Cu5 Rh2(110) surface (No. 15), t$_{film}$ = 8.3 Å | DFT-r2SCAN | work function: 4.77 eV
Ga1 In9 Sn2 (No. 123), neutral Ga-on-In antisite (GaIn) (site 3 of 4), supercell size: 24 atoms, reference: pure elements | DFT-HSE06 (remark: doubtful: it includes the strain energy of another functional's geometry) | defect formation energy: 0.07 eV
Te1 Ti5 (No. 65) | DFT-HSE06 | density of states within about 0.2 eV of the Fermi level: 0.713 states/eV per atom
RuPt4NiGe4 (Amm2), neutral Ge vacancy (next to 2 Ni, 4 Pt and 2 Ru), 30-atom cell | r2SCAN+SOC | density of states within about 0.4 eV of the Fermi level: 0.440 states/eV per atom
Fe1 Si1 Ti1 (No. 62), neutral Si-site vacancy (VSi), supercell size: 24 atoms | DFT-HSE06 | density of states within about 0.4 eV of the Fermi level: 0.295 states/eV per atom
Al5 Co2 (No. 194) | r2SCAN+rVV10 | density of states within about 0.4 eV of the Fermi level: 0.255 states/eV per atom
In1 Rh2 Sn1, (100)-oriented film, film thickness ~9 Å, {110}-oriented with respect to the parent cubic axes | DFT-r2SCAN | work function: 4.63 eV
As1 S2 (No. 4), vanadium-on-As substitution (site 3 of 4), 1/8 substitution | DFT-HSE06 | calculated widest gap near the Fermi level: 1.557 eV | calculated gap between filled and empty levels: 1.557 eV | net spin moment of the cell: 2 μB | largest spin moment on one atom: 1.810 μB
Ba3 S6 Sn1 Sr2 (No. 5) | DFT-PBEsol | energy of mixing from Ba5SnS6 and Sr5SnS6 in the C2/m structure: 7.729 meV/atom
C5 Ta2 Zr3, (100)-oriented film, ~14 Å thick ({211} of the parent cubic lattice), outermost Ta replaced by Mo | DFT-PBEsol | calculated band gap: 0.00 eV
Li3 Na2 O5 Sb1 (No. 8) | N12 | energy of formation: -1.66 eV/atom
Ba2 Ca1 S3 Se1 Sr1 (No. 6) | r2SCAN-L (remark: doubtful) | mean electron mass: 0.46 m_e